Simulation summary

## TiW$_{5}$ (#12)
hybrid DFT (HSE06) results
average DOS within approximately ±0.2 eV of the Fermi level: 0.399 states/eV per atom

## Co$_{4}$CuRhAl$_{2}$ (#65)
PET-OMat-S (machine-learned potential) results
lowest zone-center optical phonon frequency (negative if imaginary): 72.12 1/cm

## Y$_{2}$NiPdAs$_{2}$ (#26), under uniaxial strain of +1.6% in the [010] direction
hybrid DFT (HSE06) results
calculated band gap E$_{g}$: 0.0 eV

## ScGaInBN4 (Pm)
PET-OMat-S (machine-learned potential) results
remark: without LO-TO splitting
highest-frequency Γ mode without LO–TO splitting: 1003 1/cm

## Hf$_{3}$NbRh$_{12}$ (#229)
PET-MAD-S 1.6 (machine-learned potential) results
average volume per atom: 15 Å³/atom

## Mn$_{3}$Ga (#25)
DFT-PBEsol results
remark: doubtful; without LO-TO splitting
highest-frequency Γ mode without LO–TO splitting: 318 1/cm

## BaHfSe$_{3}$ (#38)
TASK results
lowest photon energy hν with α ≥ 10 μm⁻¹: 2.159 eV
spectral reflectance at 589 nm: 28.27 %
optical constant n at 589 nm: 3.214
imaginary refractive index (589 nm): 0.407
optical constant n at 193 nm: 1.906
imaginary refractive index (193 nm): 1.133

## Cu$_{2}$InGaS$_{4}$ (#121), under 6 GPa
TASK results
electron band mass: 0.22 m_e